DFT results

compound; space group; system; theory; result
Nb₄Pd₉Pt₃; Cm; -; PET-OMat-S (machine-learned potential); enthalpy of formation -0.52 eV atom⁻¹
SrAuAs; I4₁md; -; PBEsol; density of states within about 0.2 eV of the Fermi energy 0.293 states/eV per atom
(100)-oriented Rh₂Pt surface; Pnma; 8.1 Å thin film; r2SCAN; E_vac − EF 4.72 eV
(112̄0)-oriented Ag₅Al surface; P3̄m1; 8.7 Å thin film; r2SCAN+SOC; E_vac − EF 4.22 eV
YHfNi₂Al₄; Amm2; neutral missing Y atom, 32 atoms per supercell; GAM; density of states within about 0.4 eV of the Fermi energy 0.477 states/eV per atom
(100)-oriented Sr₂ZnWO₆ surface; I4/m; 8.3 Å thin film; r2SCAN+D3(BJ)-ATM; calculated electronic band gap 2.54 eV
BaSrVO4; Cmcm; -; PBEsol; "density of states within about 0.4 eV of the Fermi energy 0.322 states/eV per atom; spin polarisation in the vicinity of the Fermi level 69.90 %; maximum site-projected spin moment 0.716 Bohr magnetons; Sr₂VO₄–Ba₂VO₄ mixing energy (I4/mmm endmembers as reference) 14.40 meV per atom"
NbPt₆Ni₂; C2/m; -; r2SCAN; average volume per atom 14.5 Å³/atom